At the r2SCAN+U level, BaMg4Mn6O15 [Im-3m, cubic] shows a per-atom electron population of the occupied Ba(5p) states of 6.0, a normalized first moment of the occupied Ba 5p projected density of states about EF of -13.72 eV, a per-atom electron population of the occupied Mn(3d) states of 4.9, a normalized first moment of the occupied Mn 3d projected density of states about EF of -5.15 eV, a per-atom electron population of the occupied O(2p) states of 5.2 and a normalized first moment of the occupied O 2p projected density of states about EF of -4.76 eV. At the r2SCAN+U level, Co3(SeO3)3·H2O [P-1, triclinic] shows an elastic constant C24 of -7.5 GPa, an elastic constant C25 of -0.7 GPa, an elastic constant C26 of -3.6 GPa, an elastic constant C34 of -9.4 GPa, an elastic constant C35 of -3.5 GPa and an elastic constant C36 of -1.6 GPa. According to r2SCAN shifted to the HSE06 gap + spin-orbit coupling, Bi7O18Ta3 [P1, triclinic] has a direct absorption onset at α = 1 μm⁻¹ of 3.61 eV, a theoretical excess of the optical onset over the energy gap of 0.27 eV, a direct absorption onset at α = 10 μm⁻¹ of 3.99 eV, a linear absorption coefficient (direct transitions, 589 nm) of 0.00 per μm and a photovoltaic efficiency limit of a 0.5 μm film from direct optical transitions of 0.9 %. At the r2SCAN+rVV10 level, SiPBr [Pmn21] shows a volume of 24.2 Å^3/atom. According to r2SCAN, Sr3La4O9 [Cc] has an average electron effective mass of 2.60 mₑ. At the r2SCAN level, CrFe11La [Imm2, orthorhombic] shows a ΔEf of 0.09 eV atom⁻¹. According to r2SCAN, CuNb3Ru4 [I4/mmm, tetragonal] has an intensity reflection coefficient at 450 nm of 59 %, an intensity reflection coefficient at 550 nm of 62 %, an intensity reflection coefficient at 633 nm of 62 % and an intensity reflection coefficient at 650 nm of 63 %. According to r2SCAN, CaIrSc [P4/nmm, tetragonal] has a Sc–Ir nearest-neighbor distance of 2.68 Å and a Ca–Ir nearest-neighbor distance of 3.12 Å.